DFT results

LDA predicts that moschelite (HgI) (I4/mmm) (+0.75% uniaxial strain along [100]) (remark: doubtful) has a hole mass (harmonic mean over directions) of 0.357 m_e.
LDA gives In₄N₅Y (#87) (+0.75% biaxial strain parallel to (001)) a hole mass (harmonic mean over directions) of 0.544 m_e.
PBEsol predicts that Sc2GaAlO6 (P-6m2) has a hole mass (harmonic mean over directions) of 1.131 m_e.
r²SCAN+rVV10 gives CaO₆PbSn₂ (#123) (remark: doubtful) a hole mass (harmonic mean over directions) of 1.698 m_e.